DFT results

Pb4SSe2Te [P2/m], +1.6% biaxial strain in the (001) plane by BEEF-vdW => average volume per atom 32.0 A^3/atom
Mo₅Ru [#123] by r2SCAN => average volume per atom 15.4 A^3/atom
BiGaO3 [Cm] by r2SCAN => average volume per atom 13.1 A^3/atom
ZrPtPdMg [#216] by LDA => average volume per atom 16.5 A^3/atom